MoCo2B4 (Immm), Fuchs–Sondheimer p = 0, no grain-boundary scattering, averaged over orientations; r2SCAN + SOC + a Boltzmann size-effect model (remark: not checked against measurements; its bulk resistivity comes from a calculation that missed its lab check); square-wire resistivity at 295 K and 5 nm linewidth: 44.4 μΩ cm; square-wire resistivity at 295 K and 10 nm linewidth: 28.1 μΩ cm; square-wire resistivity at 295 K and 20 nm linewidth: 19.7 μΩ cm; square-wire resistivity at 295 K and 50 nm linewidth: 14.7 μΩ cm